{"formula": "Cd4Zn3S5Te2", "sg": "R3m", "case": "neutral S vacancy (site 1 of 5), 42-atom cell", "xc": "PBEsol", "computed highest occupied to lowest unoccupied eigenvalue gap [eV]": 0.000}
{"formula": "hexagonal ZnIn2S4", "sg": "P-3m1", "case": "Br substituting for S (site 1 of 4), 1 in 24", "xc": "optPBE-vdW", "computed highest occupied to lowest unoccupied eigenvalue gap [eV]": 0.000}